At the HSE06@PBE level, ZnS (P6₄22, #181) shows a calculated E_gap of 2.5 eV. In the lab, ZnS (β, zincblende, F-43m) shows a band gap of 3.84 eV.

According to GW (G0W0@PBEsol), 4H-SiC (+3% biaxial strain in the (0001) plane) has a calculated E_gap of 2.8 eV. In the lab, unstrained SiC (4H, P63mc) shows a band gap of 3.23 eV (approximate).

According to LAK, Al₂SbAs (P4̄m2, #115) has a formation energy per atom of -0.4 eV/atom.

According to GGA-PBE, CdGaInO₄ (R3m, #160) (+4.5% shear strain between [1-100] and [11-20]) (remark: doubtful: differences from other cells or methods may come from unequal k-meshes, smearings or other settings) has an electron effective mass m* of 0.13 mₑ.

At the GGA-PBE level, Ni₃RuSi₄ (R3, #146) shows an average volume per atom of 12 A^3/atom.

According to rev-vdW-DF2, Bi₂Sc₂Te₃ (R3̄m, #166) has a formation energy per atom of -0.3 eV/atom.

At the LDA level, Sn2PbSi5 (Cmm2) (-2% biaxial strain in the (001) plane) shows a DOS within ~0.2 eV of EF of 0.088 states/eV per atom.

At the HSE06@PBE level, ZnCa₅O₆ (P6̄m2, #187) (-1.5% biaxial strain in the (0001) plane) shows a calculated direct band gap of 4.025 eV.